Simulation summary

Q: What does DFT-r2SCAN give for Fe$_3$Ni$_3$Al$_2$Si$_{12}$ (Imm2, no. 44)?
A: The E$_{form}$ is -0.22 eV/atom.